Computed values

crystal; symmetry; theory; result
BaPtBi₃; Pmn2₁; r²SCAN+rVV10; "EFG Vzz (Ba) 5.87 ×10²¹ V/m²; ηQ(Ba) 0.72; Ba quadrupolar coupling magnitude 33.5 MHz; highest NQR transition frequency for Ba 18.1 MHz"
Ta₄WSe₁₀; Cm; r²SCAN+rVV10; "EFG Vzz (W) 15.2 ×10²¹ V/m²; ηQ(W) 0.86"